Simulation summary

crystal; case; theory; min. nonbonded d(I···S), I in adsorbate, S in surface [angstrom]; largest I-Si bond length change upon adsorption [angstrom]; largest Si-H bond length change upon adsorption [angstrom]
SiH2I2 adsorbed on a free monolayer of MoS2, with one top S in 16 missing; coverage 0.72 per nm², intact; r2SCAN+rVV10; 3.90; 0.006; 0.002